Simulation summary

[r2SCAN] Al6 Cu1 Rh1 (Cmmm): ρ = 4.633 g cm⁻³, avg. NN distance rNN = 2.632 Å, a-axis length = 5.509 Å, lattice constant b = 15.24 Å, c lattice constant = 2.803 Å, mean distance d_avg of the 12 nearest atoms from the Rh site = 2.653 Å
[PBEsol] Al1 Ga2 Pd1 Sr2 (P-6m2): ρ = 5.012 g cm⁻³, avg. NN distance rNN = 2.785 Å, a-axis length = 4.361 Å, c lattice constant = 9.011 Å, mean interatomic distance between gallium and its 3 nearest neighbouring atoms = 2.518 Å, mean interatomic distance between aluminum and its 3 nearest neighbouring atoms = 2.518 Å